First-principles data

With RPBE, we obtain for Ru self-diffusion in bulk hcp Ru (remark: the same calculation in r2SCAN missed its lab check) a migration barrier of the Ru vacancy of 2.19 eV and a migration barrier of the Ru self-interstitial of 0.00 eV. With HSE06-D3(BJ)//r2SCAN+rVV10, we obtain for the reaction Zn* + 2 F* + 2 HBr(g) → Zn vacancy + ZnBr2(g) + 2 HF(g) at a top Zn atom (originally bonded to 4 F and 1 O) on fluorinated wurtzite ZnO (10-10) surface with an F coverage of 11.9 nm⁻² (1.34 nm² supercell) (remark: r2SCAN+rVV10 missed its lab check on which materials etch; the surface is metastable, as it has a lower form) an overall reaction energy per atom removed of 0.76 eV. Calculations on the second intermediate in the aqueous cleavage of the Si-N bond of Si(CH2SiH3)(OH)2-NHSiH3 (a cluster model of SiCN) by F⁻ (3 further explicit waters, etchant at 1 mol/L, associative path; at this point: adduct) with ωB97M-V/SMD//B3LYP-D4 yield a Si-N Wiberg bond order (bond to the leaving group) of 0.36, an intrinsic atomic orbital charge on the central Si of 1.79 e, an intrinsic atomic orbital charge on the leaving N of -0.95 e and a Si-F Wiberg bond order (new bond) of 0.49. With PW6B95-D3(BJ)//ωB97X-D3(BJ), we obtain for the gas-phase protolysis NbCl5 + HCOOH → Nb(HCOO)Cl4 + HCl (remark: the same calculation in ωB97M-V missed its lab check on transition metals' reaction enthalpies) a reaction enthalpy at 298 K of -11.1 kJ/mol. With HSE06 on r2SCAN+rVV10 geometries, we obtain for the antipolar Pbca phase of Hf₀.₅Zr₀.₅O₂ with 6.25% C substitution on the cation sublattice (stress-free, Hf₁₅Zr₁₅C₂O₆₄ SQS supercell, one configuration) (remark: not checked against measurements) an energy relative to the polar Pca21 phase of -3.7 meV per formula unit. With rev-vdW-DF2//r2SCAN+rVV10, we obtain for the reaction O-Hf(NEtMe)3* + AcOH → O-Hf(NEtMe)2(OAc)* + HNEtMe (co-reactant's ligand exchange; following O-H* + Hf(NEtMe)4 → O-Hf(NEtMe)3* + HNEtMe; the grafted Hf is bonded to one O and one OH of the surface) on hydroxylated α-cristobalite SiO₂(101) with 4.9 single silanols per nm² (1.63 nm² supercell) (remark: not checked against measurements; includes a rearrangement after desorption; other bonds change too) a desorption energy of the gaseous product of -0.19 eV. Calculations on aluminum atom in place of scandium at the Σ5 [001](310) symmetric tilt grain boundary in L12 Al₃Sc (occupying an Sc lattice site 3.7 Å away from the interface plane, one antisite in 1.06 nm²) with r2SCAN meta-GGA (remark: not checked against measurements) yield a segregation energy from a substitutional site in bulk Al3Sc (negative if bound) of -0.32 eV. Calculations on Mn on Rh's site at the intrinsic stacking fault on (111) in Rh (Fm-3m) with r2SCAN meta-GGA (remark: this method missed its lab check) yield a change in the fault energy per 1% of sites (estimated for a dilute random solution) of -9.9 mJ/m². With B3LYP-D4/C-PCM, we obtain for the attack of aqueous OH⁻ on the SiGe cluster model SiH₂(OH)-Si(SiH₃)(GeH₃)₂ with cleavage of the Si–Si bond (reactants plus 3 explicit H2O, etchant conc. 1 M, direct non-adduct route) (remark: this method missed its lab check) a Gibbs energy rise at 25 °C (between the two points that set ωB97M-V's barrier) of 81.1 kJ/mol. Calculations on the reaction BF2* → BF* + F* on W(110) with rev-vdW-DF2 yield a B-F distance in the transition state (breaking bond) of 1.83 Å, a magnitude of the transition state's imaginary frequency (rigid slab) of 257 cm-1, a net Bader charge on the adsorbate in the transition state of -0.87 e and a zero-point correction to the forward barrier of -0.05 eV. Calculations on zinc blende ZnO with Na on 25% of the cation sites and Ga on 25% of the cation sites (stress-free, one quasi-random Zn24Na12Ga12O48 cell) with r2SCAN+rVV10 yield a volume per cation site of 24.67 Å³. With binary-encounter-Bethe (BEB) theory on Hartree-Fock orbitals with an ωB97M-V threshold, we obtain for gaseous SiH2(PMe3) (name: dihydrido(trimethylphosphine)silicon) (remark: not checked against measurements) a total electron-impact ionization cross section at 50 eV of 16.5 Å², a total electron-impact ionization cross section at 70 eV of 16.8 Å², a total electron-impact ionization cross section at 100 eV of 15.8 Å², a total electron-impact ionization cross section at 200 eV of 11.9 Å², a total electron-impact ionization cross section at 500 eV of 6.75 Å² and a total electron-impact ionization cross section at 1000 eV of 4.03 Å². Calculations on the gas-phase dissociative electron attachment e⁻ + Hf(NEtMe)4 → Hf(NEtMe)3⁻ + NEtMe with ωB97M-V//ωB97X-D3(BJ) (remark: not checked against measurements) yield a thermochemical threshold energy at 0 K of 4.10 eV. With harmonic transition-state theory on rev-vdW-DF2, we obtain for the reaction MoI4* + SiCl3* → MoI3* + SiCl3I* on Si-terminated hexagonal MoSi2(10-11) (remark: this method missed its lab check on barriers; the surface itself rearranges; close to its periodic image, so may depend on the cell's size; only an estimate, as no saddle converged; further bonds break past the saddle) a log10 of the forward rate constant in s⁻¹ (200 °C, per site at unit coverages) of 6.4, a log10 of the forward rate constant in s⁻¹ (300 °C, per site at unit coverages) of 7.5, a log10 of the forward rate constant in s⁻¹ (400 °C, per site at unit coverages) of 8.3 and a log10 of the backward rate constant in s⁻¹ (300 °C, per site at unit coverages) of 11.8. With LAK with a full core hole on r2SCAN geometries, we obtain for an O atom (neighbours Ga at 1.83 Å (which has 4 O), Zn at 1.90 Å (4 O), In at 2.17 Å (5 O)) in am-InGaZnO₄ (quenched structure 4, no defects, broadening of 1 eV, energy axis shifted so the ZnO peak matches experiment) (remark: not checked against measurements; a learned potential made the glass) a peak cross-section of the O K-edge absorption (1st of 2 peaks) of 0.98 Mb and a peak cross-section of the O K-edge absorption (2nd of 2 peaks) of 0.33 Mb. Calculations on Hf single atom on pristine 1H-phase NbS₂ monolayer, free-standing with rev-vdW-DF2 (remark: the same calculation in r2SCAN+rVV10 missed its lab check) yield a binding energy (at its deepest site, against the free atom, positive if bound) of 7.72 eV, an energy relative to the free atom (at the transition state for passing through) of -4.68 eV, an energy relative to bulk Hf (at its deepest site) of -1.24 eV and an energy relative to bulk Hf (at the transition state for passing through) of 1.80 eV. Calculations on the Mo_Al defect in In₃AlAs₄ (P-43m) (ordered alloy) with r2SCAN+rVV10 (remark: the spin is unsure) yield a unpaired electrons (charge +1) of 2 and a local moment on the Mo atom (charge +1, in its PAW sphere) of 1.64 μB. With r2SCAN+rVV10, we obtain for a free-standing (110) film of 8 cation layers cut from monoclinic (P21/c) ZrO2 (bare) (remark: not checked against measurements) a mean bond length of O bound to 2 cations (at the surface) of 1.99 Å, a mean Bader charge of O bound to 2 cations (at the surface) of -1.25 e, a mean bond length of O bound to 3 cations (at the surface) of 2.12 Å and a mean Bader charge of O bound to 3 cations (at the surface) of -1.32 e. Calculations on interstitial H near the interface of SiO2 on the polar faces of Al0.25Ga0.75N (4.8 Å into the Al0.25Ga0.75N from interface 2, the N face, (000-1), of Al0.25Ga0.75N against SiO2, bonded to 1 N at charge +1, bonded to 2 Al + 1 Ga at charge -1) with TASK (remark: one site in one model; a metastable level in HSE06; the same calculation in HSE06 missed its lab check) yield a transition level above valence band of Al0.25Ga0.75N (0/-1) of 1.30 eV. Calculations on Ti(CH₃)* → Ti(CH₂)* + H* on the Al-terminated Al₃Ti(110) surface with r2SCAN+rVV10//rev-vdW-DF2 (remark: the same calculation in rev-vdW-DF2 missed its lab check; the barrier may be too low, as DFT didn't follow the whole path) yield an activation barrier from the adsorbed reactant of 1.03 eV. With r2SCAN + Boltzmann transport with a constant relaxation time, we obtain for ScGe (Cmcm) (DFT-r2SCAN optimised structure, c0 < a0 < b0) (remark: this method missed its lab check on Hall coefficients for a constant mean free path; so anisotropic that a polycrystal's value can lie far from the mean) an ordinary weak-field Hall coefficient at 295 K (negative if electron-like) (field along a) of -0.628 ×10⁻¹⁰ m³/C, an ordinary weak-field Hall coefficient at 295 K (negative if electron-like) (field along b) of 4.88 ×10⁻¹⁰ m³/C, an ordinary weak-field Hall coefficient at 295 K (negative if electron-like) (field along c) of 9.80 ×10⁻¹⁰ m³/C and an ordinary weak-field Hall coefficient at 295 K (negative if electron-like) (averaged over directions) of 4.69 ×10⁻¹⁰ m³/C. With HSE06 hybrid DFT, we obtain for the Feᵢ defect in m-HfO₂ (charge +2, spin 2, about Ci symmetry, nucleus: Hf with 7 O at 2.04 to 2.24 Å and 1 Fe at 2.54 Å, 2.54 Å from the atom with the most spin, mean of 2 alike) (remark: hardly checked against measurements for such a metal; the isotropic part lacks core polarization) an isotropic ¹⁷⁷Hf hyperfine coupling a of -4.06 MHz and an axial ¹⁷⁷Hf hyperfine coupling b (A∥ = a + 2b) of -0.24 MHz. With RPBE//r2SCAN+rVV10, we obtain for the reaction O-H* + GaEt3 → O-GaEt2* + C2H6 (first ligand exchange) on hydroxylated β-Ga₂O₃(010) with 5.8 terminal and 5.8 bridging OH/nm² (1.37 nm² supercell) (remark: r2SCAN+rVV10 missed its lab check on barriers; a lower path may exist) an activation barrier (from the adsorbed state) of 0.65 eV, a transition-state energy (relative to the separated reactants) of 1.16 eV, a reverse barrier (from the adsorbed products) of 1.58 eV and an overall barrier (largest rise from any state to a later one, desorption included) of 1.16 eV. With rev-vdW-DF2, we obtain for the CN adsorbate on an ε-TaN(10-11) slab with N termination a shortest bond from adsorbate C to surface Ta of 2.12 Å, a shortest bond from adsorbate N to surface Ta of 2.13 Å and a C-N bond length within the adsorbate of 1.28 Å. Calculations on a pseudomorphic Nb monolayer on Ta(110) with r2SCAN+rVV10 (remark: the added element's arrangement is assumed) yield a work function of 4.71 eV. Calculations on the gas-phase reaction SbH2(OEt) → SbH3 + MeCHO with transition-state theory on r2SCAN-D4//PBE0-D3(BJ) (remark: not checked against measurements) yield a log10 of the high-pressure rate constant in s⁻¹ (200 °C) of -10.0, a log10 of the high-pressure rate constant in s⁻¹ (300 °C) of -5.9 and a log10 of the high-pressure rate constant in s⁻¹ (400 °C) of -3.0. Calculations on the isolated neutral Sr–Mo diatomic system (lowest-energy state found, with respect to the isolated atoms) with scalar-relativistic r2SCAN (remark: not checked against measurements) yield an interaction energy (2.4 Å apart) of 0.558 eV, an interaction energy (2.6 Å apart) of 0.224 eV, an interaction energy (2.8 Å apart) of -0.104 eV and an interaction energy (3 Å apart) of -0.407 eV. With rev-vdW-DF2, we obtain for the band of the bend of OH bonded to two Al (2 modes per cell) at the reacting site after the step O-H* + SiH2Cl2 → O-SiH2Cl* + HCl on hydroxylated α-Al2O3(0001), with 15.3 bridging OH per nm² (1.4 nm² cell) (remark: not checked against measurements; the product may have lower forms; less sure, as it couples to atoms that were held) an infrared intensity (per cell, field normal to the surface) of 20 km/mol. Calculations on the (V_C–P_Si) defect complex in 4H-SiC (4H polytype, charge +2, spin 1/2, on the quasi-cubic site of C and the quasi-cubic site of Si, about C3v symmetry, nucleus: Si with 3 C at 1.85 to 1.86 Å, 3.25 Å from the atom with the most spin, mean of 3 alike) with HSE06 hybrid DFT (remark: the isotropic part lacks core polarization) yield an isotropic ²⁹Si hyperfine coupling a of -42.3 MHz and an axial ²⁹Si hyperfine coupling b (A∥ = a + 2b) of -7.31 MHz. Calculations on the reaction H(surface) + HBr(g) → Br(surface) + H2(g) on mixed H/Br-terminated Si(100)-(2×1), made from the one-H-per-dimer-atom surface by replacing 6.8 H per nm² with Br (1.18 nm² supercell) with rev-vdW-DF2//r2SCAN+rVV10 (remark: r2SCAN+rVV10 missed its lab check on metals) yield a mean reaction energy (from zero up to this coverage) of -0.85 eV and a mean reaction energy (from 5.1 per nm² up to this coverage) of -0.76 eV. Calculations on the reaction MoCl5 → MoCl4* + Cl* at a full inhibitor layer of ethanethiol (bound by EtSH → C2H5S* + ½ H2; 5.9 per nm²), less one molecule per cell, on bare Mo(110) (1.54 nm² cell) with optB88-vdW//r2SCAN+rVV10 (remark: not checked against measurements; an unconfirmed saddle; the inhibitors move aside, over an unknown barrier) yield a transition-state energy (relative to the separated reactants) of -3.33 eV and an activation barrier (from the adsorbed state) of 0.12 eV. With ωB97M-V/SMD//B3LYP-D4 with no outer waters, we obtain for [In(S₂O₃)(H₂O)₅]⁺(aq) (octahedral, singlet, ligand bound by 1 S; ligand, in any protonation state: thiosulfate) an intrinsic atomic orbital charge on In of 1.48 e, an intrinsic atomic orbital charge on the S2O3 ligand of -1.26 e, a mean intrinsic atomic orbital charge per water ligand of 0.16 e and an intrinsic atomic orbital charge on the most positive H of 0.444 e.